Computed values

At the r2SCAN meta-GGA level, RbTeF5 (space group Cmcm) shows a magnetic moment of 0.00 μB/atom.

At the HSE06 hybrid DFT level, MnCO3 (space group R3) shows a magnetic moment of 0.00 μB/atom.

According to DFT (PBE), tetragonal Mn4IrPt3 (space group I4/mmm, No. 139) has a magnetic moment of 0.00 μB/atom.

According to r2SCAN meta-GGA, Ba3Mn2Fe2O8 (space group P-4) has a magnetic moment of 0.00 μB/atom.

According to r2SCAN meta-GGA, hexagonal Mn2Cu3Ge (space group P6_3/mmc, No. 194) has a magnetic moment of 0.00 μB/atom.

At the HSE06 hybrid DFT level, tetragonal CsRuF3 (space group P4/mmm, No. 123) shows a magnetic moment of 0.00 μB/atom.

At the r2SCAN meta-GGA level, orthorhombic LiNiFeO4 (space group Imma, No. 74) shows a magnetic moment of 0.00 μB/atom.

At the r2SCAN meta-GGA level, hexagonal Hf2NiP2 (space group P6_3/mmc, No. 194) shows a magnetic moment of 0.00 μB/atom.

According to r2SCAN meta-GGA, trigonal ordered Zr0.5Ti1.5Sb (space group P-3m1, No. 164) has a magnetic moment of 0.00 μB/atom.

According to r²SCAN+rVV10, PbBiO2I (space group I4mm) has a magnetic moment of 0.00 μB/atom.

According to r²SCAN+rVV10, Ta2NiTe3 (space group C2/m) (remark: the magnetic order is undecided) has a magnetic moment of 0.00 μB/atom.

At the DFT (PBE) level, tetragonal ordered Hg0.5Cd0.5Se (space group I-42d, No. 122) shows a magnetic moment of 0.00 μB/atom.

According to r2SCAN meta-GGA, Tm2S3 (space group R-3) (remark: 4f moments left out) has a magnetic moment of 0.00 μB/atom.

According to r2SCAN meta-GGA, CuTaS3 (space group Cmcm) has a magnetic moment of 0.00 μB/atom.

According to r²SCAN+rVV10, rhombohedral Sc(OH)3 (space group R-3, No. 148) has a magnetic moment of 0.00 μB/atom.

At the r2SCAN meta-GGA level, tetragonal CaBiO2I (space group I4mm, No. 107) shows a magnetic moment of 0.00 μB/atom.

According to r2SCAN meta-GGA, orthorhombic Ra2OSe (space group Pmmn, No. 59) has a magnetic moment of 0.00 μB/atom.

According to r2SCAN meta-GGA, Mn6RuOs (space group R-3m) has a magnetic moment of 1.02 μB/atom.

According to r²SCAN+rVV10, hexagonal AlPO4·6H2O (space group P6_3mc, No. 186) has a magnetic moment of 0.00 μB/atom.

According to DFT (PBE), tetragonal Cs2PdBi2 (space group P4/mmm, No. 123) has a magnetic moment of 0.03 μB/atom.

At the r2SCAN meta-GGA level, orthorhombic BeBN (space group Cmcm, No. 63) shows a magnetic moment of 0.00 μB/atom.

At the DFT (PBE) level, SrPdH3 (space group Pm-3m) shows a magnetic moment of 0.00 μB/atom.

At the r2SCAN meta-GGA level, orthorhombic Mg5Ni3Zn2 (space group Cmcm, No. 63) shows a magnetic moment of 0.00 μB/atom.

At the HSEsol level, monoclinic PdPS (space group C2/c, No. 15) shows a magnetic moment of 0.00 μB/atom.

At the r2SCAN meta-GGA level, tetragonal NaSi2BO6 (space group I-4, No. 82) shows a magnetic moment of 0.00 μB/atom.

At the r2SCAN meta-GGA level, tetragonal CsMnFeF6 (space group P4_1, No. 76) shows a magnetic moment of 0.00 μB/atom.

According to r2SCAN meta-GGA, trigonal In2ZrF6 (space group P-3m1, No. 164) has a magnetic moment of 0.00 μB/atom.

According to r²SCAN+rVV10, Cs2PdF4 (space group C2/m) has a magnetic moment of 0.00 μB/atom.

At the r2SCAN meta-GGA level, Ce3B10C4 (space group Amm2) shows a magnetic moment of 0.18 μB/atom.

At the r²SCAN+rVV10 level, tetragonal Mn3Ni5Be8 (space group I4/mmm, No. 139) shows a magnetic moment of 0.00 μB/atom.

At the r²SCAN+rVV10 level, CsCuCl3 (space group C2/c) shows a magnetic moment of 0.00 μB/atom.

According to r²SCAN+U, orthorhombic Rb2Li3Mn3O8 (space group P222, No. 16) has a magnetic moment of 0.00 μB/atom.